[DFT (PBEsol)] SnTi3 (space group Pm-3m): total magnetic moment per atom = 0.0 μ_B/atom